Computed values

* MgLa2Pt3Zn4 (P-4m2), La_{Zn}[0] (site 2 of 3), 30-atom cell: HSE06 density of states within about 0.4 eV of the Fermi level 0.462 states/eV per atom
* Pd6Bi5AsSb2 (P1), far pair: PBEsol density of states within about 0.4 eV of the Fermi level 0.466 states/eV per atom
* Ti6VRh5 (C2/m), Ni_{Rh} (next to 4 Rh, 8 Ti and 2 V), 1 in 15: r2SCAN+rVV10 density of states within about 0.4 eV of the Fermi level 0.827 states/eV per atom
* A15 Nb3Al (Pm-3n), As_{Nb}, 1 in 24: AM05 density of states within about 0.4 eV of the Fermi level 1.046 states/eV per atom
* TiNbCSn (P-3m1), V_{Nb}[0], 32-atom cell: GAM density of states within about 0.4 eV of the Fermi level 0.482 states/eV per atom
* Ca2IrSn8 (P4/mmm): r2SCAN density of states within about 0.4 eV of the Fermi level 0.363 states/eV per atom
* L12 TiCo3, Re_{Ti}, 1 in 8: r2SCAN (remark: doubtful) density of states within about 0.4 eV of the Fermi level 0.818 states/eV per atom, spin polarisation near the Fermi level -74.54 %, net spin moment of the cell 19.54 μB, largest spin moment on one atom 1.250 μB
* MgPtAgGa (F-43m): HISS (remark: doubtful) density of states within about 0.4 eV of the Fermi level 0.268 states/eV per atom
* YSc2Pt9 (P4/mmm), V_{Sc}[0], 24-atom cell: r2SCAN+D3(BJ)+SOC density of states within about 0.4 eV of the Fermi level 0.757 states/eV per atom
* Ti2Pt2NiCuAl2 (P-4m2), Ga substituting for Ni, 1 in 4: vdW-DF-cx density of states within about 0.4 eV of the Fermi level 0.568 states/eV per atom
* RuRh3 (Pm-3m), V_{Ru}[0], 32-atom cell: HSE06 density of states within about 0.4 eV of the Fermi level 0.865 states/eV per atom
* CaPtAl (Pnma): r2SCAN+D3(BJ)-ATM+SOC density of states within about 0.4 eV of the Fermi level 0.476 states/eV per atom
* IrCoNi4Al6 (I4mm), Co_{Ni}[0] (site 1 of 4), 24-atom cell: vdW-DF-cx density of states within about 0.4 eV of the Fermi level 0.501 states/eV per atom, net spin moment of the cell 0.010 μB, largest spin moment on one atom 0.006 μB
* W3B (Cmcm), neutral H interstitial, 24-atom cell: BLYP density of states within about 0.4 eV of the Fermi level 0.510 states/eV per atom
* Ru2Ni5Ge2Si2 (P3m1), V_{Ni}[0] (next to 3 Ge, 5 Ni, 3 Ru and 3 Si), 33-atom cell: r2SCAN density of states within about 0.4 eV of the Fermi level 0.581 states/eV per atom
* NiPdAuZn (Pmmm): PBEsol density of states within about 0.4 eV of the Fermi level 0.925 states/eV per atom, spin polarisation near the Fermi level -18.07 %, shear modulus (Hill average) 56.26 GPa, Young's modulus (Hill average) 152.7 GPa, largest spin moment on one atom 0.220 μB, Poisson's ratio (Hill average) 0.357
* Si6C5Ge (Pm), P_{C} (site 5 of 5), 20% P: PBEsol density of states within about 0.4 eV of the Fermi level 0.158 states/eV per atom
* Co9PdB4P2 (P1), close pair: r2SCAN density of states within about 0.4 eV of the Fermi level 0.554 states/eV per atom, spin polarisation near the Fermi level -36.08 %, net spin moment of the cell 19.82 μB, largest spin moment on one atom 1.308 μB, interaction energy of the pair (negative for attraction) -0.638 eV
* Ca6LaTe8 (I4/mmm), neutral Te interstitial, 30-atom cell: r2SCAN+SOC (remark: doubtful: a missing or small moment may come from starting with too little spin, or none) density of states within about 0.4 eV of the Fermi level 0.139 states/eV per atom
* La3SnO (R-3m), N_{O}, 1 in 7: PBEsol density of states within about 0.4 eV of the Fermi level 0.860 states/eV per atom
* NbIrNiZn (I-4m2): r2SCAN-L (remark: doubtful: the average over energy may be far from the value at the Fermi level itself, and can even change the other way) density of states within about 0.4 eV of the Fermi level 0.603 states/eV per atom
* TaIrNiZn (I-4m2), Cu_{Ir}, 1 in 8: HISS density of states within about 0.4 eV of the Fermi level 0.220 states/eV per atom
* Ta7Cr (R-3m), V_{Ta}[0] (site 1 of 3), 32-atom cell: HSE06 density of states within about 0.4 eV of the Fermi level 0.920 states/eV per atom
* YAg6Al4 (P-6m2), Au_{Ag} (11-fold site), 1 in 18: AM05 density of states within about 0.4 eV of the Fermi level 0.343 states/eV per atom